Simulation summary

Task: estimate the PET-OMAD-S (machine-learned potential) result for Ga2CuTe4 [P-42m].
Answer: ΘD (elastic) 172.6 K

Task: estimate the r²SCAN result for CuZr3P [Cmcm].
Answer: ΘD (elastic) 334.6 K

Q: What does GFN1-xTB (tight binding) give for BAl3P2As2 [Cmm2]?
A: The ΘD (elastic) is 430.5 K.

Q: What does PBEsol give for CrVTi [Imma]?
A: The ΘD (elastic) is 427.4 K.

Q: What does r²SCAN give for MgSr4S5 [I4/mmm]?
A: The ΘD (elastic) is 360.9 K.

Task: estimate the MACE-MPA-0 (machine-learned potential) result for Al4Ga2Sb3As3 [Cm].
Answer: ΘD (elastic) 276.3 K

Q: What does PBEsol give for CuRbSe [P6_3/mmc]?
A: The ΘD (elastic) is 245.7 K.

Q: What does PBEsol give for Al5PtCoTa [Pmm2]?
A: The ΘD (elastic) is 431.5 K.

Task: estimate the r²SCAN result for Ni2RhW [P4/mmm].
Answer: ΘD (elastic) 375.6 K

Q: What does PBEsol give for ZnLuPO [R-3m]?
A: The ΘD (elastic) is 378.0 K.

Q: What does HSE06 give for Mg10N4SeS3 [P1]?
A: The ΘD (elastic) is 530.7 K.

Q: What does PBEsol give for chalcopyrite CdSiAs2 [I-42d]?
A: The ΘD (elastic) is 292.0 K.

Q: What does LDA give for Ba3SSe2 [P-3m1]?
A: The ΘD (elastic) is 233.1 K.

Q: What does r²SCAN give for In3Nb5 [Cmmm]?
A: The ΘD (elastic) is 328.0 K.

Q: What does r²SCAN give for Al3Y2 [Cmcm] (in the Y2Ga3 lattice)?
A: The ΘD (elastic) is 412.2 K.

Task: estimate the PBEsol result for ordered Mg0.5Hg0.25Cd0.25Se [P3m1].
Answer: ΘD (elastic) 184.6 K

Task: estimate the r2SCAN+rVV10 result for Cd3SeTe2 [P-3m1].
Answer: ΘD (elastic) 220.7 K

Task: estimate the PBEsol result for Al8Co2Ni2W3Ru [Fmmm].
Answer: ΘD (elastic) 381.2 K

Q: What does r²SCAN give for C3Si3N8 [P-6]?
A: The ΘD (elastic) is 1188 K.

Task: estimate the HSE06 result for ordered Cs0.5Rb1.5PI5 [Pmm2].
Answer: ΘD (elastic) 98.05 K

Task: estimate the PBEsol result for Hg2NI [P63/mmc].
Answer: ΘD (elastic) 139.7 K

Task: estimate the HSE06 result for AgCu2Au [P4/mmm].
Answer: ΘD (elastic) 220.8 K

Q: What does PBEsol give for Na2NiO3 [C2/m]?
A: The ΘD (elastic) is 600.3 K.

Task: estimate the PBEsol result for TaW5Ti [Fmm2].
Answer: ΘD (elastic) 342.1 K

Task: estimate the PBEsol result for TlLiKAs [R3m].
Answer: ΘD (elastic) 169.1 K

Q: What does PBEsol give for HfTe3Se [Ama2]?
A: The ΘD (elastic) is 198.1 K.

Task: estimate the PET-OMat-S (machine-learned potential) result for ordered MnAl1.5Ga1.5 [Cmm2].
Answer: ΘD (elastic) 419.6 K

Q: What does r²SCAN give for PdSiSe [Pca21]?
A: The ΘD (elastic) is 386.0 K.

Q: What does PBEsol give for Na2MnF6 [C2/m] (on the lattice of Ag2MnF6)?
A: The ΘD (elastic) is 310.2 K.

Task: estimate the HSE06 result for Sr2CdZnO2Se2 [P3m1] (on the lattice of Sr2CdZnO2S2).
Answer: ΘD (elastic) 284.5 K

Task: estimate the PBEsol result for SrPbO2 [P-3m1].
Answer: ΘD (elastic) 240.8 K

Q: What does SevenNet-0 (machine-learned potential) give for Al10In2AsP7Sb4 [Cm]?
A: The ΘD (elastic) is 287.6 K.